Calculations on AlGa₂InP₄ in Pm with DFT-LDA yield an orientationally averaged effective hole mass (harmonic average) of 0.239 mₑ.
Calculations on Ge₂Pt₂Th in P4/nmm (biaxial ε∥ = +2%, (001) plane) with r2SCAN meta-GGA yield an average DOS within approximately ±0.2 eV of the Fermi level of 0.383 states/eV per atom and an average in-plane stress (tensile positive) of 3.270 GPa.
With DFT (PBEsol), we obtain for ScInGaAlO6 in R3 (+3% biaxial strain in the (0001) plane) (remark: doubtful) an E_strain of 22.22 meV per atom.
Calculations on AlSe₃V in R32 with DFT (PBEsol) yield an atomic volume of 20 Å³/atom.
Calculations on AlAsGaN in P3m1 (biaxial ε∥ = +0.8%, (0001) plane) with DFT (PBEsol) yield a cell length a of 3.548 angstrom, a cell parameter along the c axis of 5.958 angstrom, a density of 4.745 g/cm^3, an average nearest-neighbor distance of 2.088 angstrom, a min. Ga–1NN distance of 1.969 angstrom and a largest Ga–ligand distance in the first coordination shell of 1.969 angstrom.
Calculations on MnS in Cmc2₁ with BLYP+U yield a magnetization M of 0.0 μ_B/atom.
Calculations on RuNbO4 in Cmmm (at 5 GPa) with PET-OMat-S (machine-learned potential) yield an atomic volume of 11 Å³/atom.
With revPBE, we obtain for a sheet of NbS2 an electron work function of 6.0 eV.
Calculations on Au3Ag2In2Sn2 in Imm2 (-2.25% biaxial strain in the (100) plane, other dimensions held) with SevenNet-0 (machine-learned potential) yield an E_strain of 10.19 meV per atom and an average in-plane stress (tensile positive) of -3.224 GPa.
With DFT (PBEsol), we obtain for Se₄VW in P2₁/c (AFM, alternating (001) planes) an atomic volume of 19 Å³/atom.
Calculations on Mn₃Te₄Zn in P3̄m1 with PET-OMat-S (machine-learned potential) yield an incompressibility of 39 GPa.
Calculations on Al₃InSb₄ in Pmm2 with DFT (PBE) yield an atomic volume of 32 Å³/atom.